DFT results

r2SCAN predicts that a neutral O vacancy (site 3 of 3) in Ti3GeO8 in Cmmm (24-atom cell) has a computed widest DOS gap near the Fermi level EF of 1.651 eV and a computed HOMO-LUMO gap of 1.651 eV.
PBEsol gives PtIrCu₂Al₆ in Cm an atomic volume of 15.1 Å^3/atom.
LDA gives the (110) Ti₈Ir₂Ga surface in C2/m (4.1 Å slab) (remark: doubtful: it includes the strain energy of another functional's geometry) a γ_surf of 2.52 J m-2.
r2SCAN gives Pt_Ir in Ca₂IrNiO₆ in C2/m (1/4 substitution) (remark: doubtful) an energy of substitution of 1.69 eV.
HSE12 predicts that Mg₆Te₅Se in C2/m has a vt (polycrystal) of 2.719 km/s and a Debye temperature from elastic constants of 306.3 K.
optB86b-vdW gives the (112̄0) HgSnBi₂ surface in R3̄m (6.6 Å slab) a WF of 4.07 eV.
PBEsol0 gives MgCdS₂ in P4̄m2 an atomic volume of 23.4 Å^3/atom.
HSE06 gives Ca_Cu in stannite Cu₂ZnSiTe₄ (1/8 substitution) a computed widest DOS gap near the Fermi level EF of 0.906 eV and a computed HOMO-LUMO gap of 0.000 eV. Experiment gives undoped Cu2ZnSiTe4 (stannite, I-42m) a band gap of 1.47 eV (300 K, direct).
SCAN+rVV10 gives Mg₃SnSe₄ in I4̄2m an atomic volume of 28.5 Å^3/atom.
PBEsol gives Co_Ni in half-Heusler YbNiSb (1/8 substitution) (remark: doubtful) a DOS within ~0.4 eV of EF of 4.156 states/eV per atom, a spin polarisation near the Fermi level of -33.42 %, a net spin magnetic moment per cell of 4.314 μB and a maximum atom-resolved spin moment of 1.085 μB.
PBEsol gives the (100) WRh₄Pt₄ surface in I4/mmm (8.2 Å slab) a γ_surf of 2.75 J m-2.
EAM (force field) predicts that ZrNiAuAl in P3̄m1 (remark: without LO-TO splitting) has an ω_max(Γ) of 264 cm^-1.